DFT results

[ωB97M-V//ωB97X-D3(BJ)] gaseous IF6, name: iodine hexafluoride: E(cation//cation) − E(cation//neutral) = -0.79 eV, E(anion, optimized) − E(anion, neutral geometry) = -1.05 eV
[ωB97M-V//ωB97X-D3(BJ)] gaseous CHCl, name: chloromethylene (remark: a ground state's spin is unsure): E(cation//cation) − E(cation//neutral) = -0.65 eV, E(anion, optimized) − E(anion, neutral geometry) = -0.27 eV
[ωB97M-V//ωB97X-D3(BJ)] gaseous SiCl(OH), name: chloro(hydroxo)silicon: E(cation//cation) − E(cation//neutral) = -0.68 eV, E(anion, optimized) − E(anion, neutral geometry) = -0.25 eV
[ωB97M-V//ωB97X-D3(BJ)] gaseous Nb(OEt)3, name: triethoxoniobium: E(cation//cation) − E(cation//neutral) = -0.14 eV
[ωB97M-V//ωB97X-D3(BJ)] gaseous V(NH2), name: amidovanadium: E(cation//cation) − E(cation//neutral) = -0.04 eV, E(anion, optimized) − E(anion, neutral geometry) = -0.02 eV
[ωB97M-V//ωB97X-D3(BJ)] gaseous As(SH), name: (sulfanyl)arsenic: E(cation//cation) − E(cation//neutral) = -0.12 eV, E(anion, optimized) − E(anion, neutral geometry) = -0.06 eV
[ωB97M-V//ωB97X-D3(BJ)] gaseous In(O2CH)2, name: bis(formato)indium: E(cation//cation) − E(cation//neutral) = -1.24 eV, E(anion, optimized) − E(anion, neutral geometry) = -0.76 eV
[ωB97M-V//ωB97X-D3(BJ)] gaseous P(OEt)3, name: triethoxyphosphine: E(cation//cation) − E(cation//neutral) = -1.07 eV
[ωB97M-V//ωB97X-D3(BJ)] gaseous NbO(NH2)2, name: diamidooxoniobium: E(cation//cation) − E(cation//neutral) = -0.33 eV, E(anion, optimized) − E(anion, neutral geometry) = -0.06 eV
[ωB97M-V//ωB97X-D3(BJ)] gaseous RuO4, name: ruthenium tetroxide (remark: spin-contaminated): E(cation//cation) − E(cation//neutral) = -0.40 eV
[ωB97M-V//ωB97X-D3(BJ)] gaseous Me2S, name: dimethyl sulfide: E(cation//cation) − E(cation//neutral) = -0.06 eV
[ωB97M-V//ωB97X-D3(BJ)] gaseous W(NtBu)(NMe2), name: (tert-butylimido)(dimethylamido)tungsten (remark: a ground state's spin is unsure; spin-contaminated): E(cation//cation) − E(cation//neutral) = -0.87 eV
[ωB97M-V//ωB97X-D3(BJ)] gaseous ZrCl3(NHMe), name: trichloro(methylamido)zirconium: E(cation//cation) − E(cation//neutral) = -0.69 eV, E(anion, optimized) − E(anion, neutral geometry) = -0.51 eV
[ωB97M-V//ωB97X-D3(BJ)] gaseous CoCl2(NMe3), name: dichloro(trimethylamine)cobalt (remark: a ground state's spin is unsure): energy change of the cation on relaxation from the neutral geometry (cation consists of weakly bound fragments) = -0.40 eV